Zn$_2$In$_2$S$_5$ (zinc indium sulfide) (space group No. 160) by r2SCAN+rVV10 -> calculated energy band gap 0.4 eV; vs measured: band gap = 2.65 eV (IIIa, 77 K, direct, E perpendicular to c, reflection)